DFT results

Within PBE, tetragonal LaLuAl2O6 (P4/mmm, #123) is found to have a formation energy of -3.2 eV/atom. Within PBE, rhombohedral AsFe2SbO6 (R3m, #160) (remark: not the ground state) is found to have a formation energy of -1.1 eV/atom. rhombohedral HfTa2Nb2C5 (R-3m, #166) was studied in WC (remark: doubtful: it includes the strain energy of another functional's geometry), where its formation energy equals -0.8 eV/atom. Within LDA, tetragonal AlCu (P4/mmm, #123) is found to have a formation energy of -0.2 eV/atom. Measurements on AlCu (η2, C2/m) find a formation enthalpy of -39.9 kJ/mol.